Computed values

Compound	Symmetry	Theory	Mean Born effective charge Z* of bismuth [e]	Maximum principal refractive index n_max	Minimum optical vibrational frequency [cm^-1]
skippenite (Bi₂TeSe₂)	R3̄m, #166	r²SCAN+D3	5.69	4.64	42